Crystal & Space group & Case & Theory & Remark & Smallest-magnitude principal value of the ¹³C hyperfine tensor [MHz] & ¹³C hyperfine tensor eigenvalue with the second-largest absolute value [MHz] & Principal ¹³C hyperfine coupling constant of largest magnitude [MHz] & Core-polarization correction to the ¹³C Fermi-contact hyperfine coupling [MHz] \\
\hline
cubic diamond (C) & - & Be$_\text{C}$-C$_\text{i}$ complex, charge -1, spin 1/2, about C1 symmetry, nucleus: C with 4 C at 1.45 to 1.58 Å, 2.15 Å from the atom with the most spin & DFT-HSE06 & this charge is never the stable one & 69.5 & 70.8 & 86.6 & -3.83 \\
3C-SiC & F$\bar{4}$3m & Cr$_\text{Si}$, 3C polytype, charge +1, spin 1/2, about D2d symmetry, nucleus: C with 4 Si at 1.88 to 1.89 Å, 3.62 Å from the atom with the most spin, mean of 8 alike & DFT-HSE06 & - & 0.03 & 0.17 & 1.61 & 0.07 \\